MACE-MPA-0 (machine-learned potential) predicts that Pd₅Hf (Cmmm) has a formation energy per atom of -0.6 eV atom⁻¹.
r2SCAN+SOC gives CdAg₂Se₄ (I4₁/a) a formation energy per atom of -0.1 eV atom⁻¹.
r²SCAN gives Ru₂CO (R3m) a formation energy per atom of 0.1 eV atom⁻¹.
r2SCAN+rVV10 gives Mn2IrGe (P4/mmm) a formation energy per atom of -0.3 eV atom⁻¹.
MACE-MPA-0 (machine-learned potential) gives Cd2Zn3SSe4 (R3m) a formation energy per atom of -0.7 eV atom⁻¹.
r²SCAN predicts that SnGa₂In (P4/mmm) has a formation energy per atom of 0.2 eV atom⁻¹.
PBEsol gives NiWB (Cmcm) a formation energy per atom of -0.3 eV atom⁻¹.
r2SCAN+D3(BJ) predicts that CaHe₂TiF₆ (Fm3̄m) has a formation energy per atom of -3.1 eV atom⁻¹.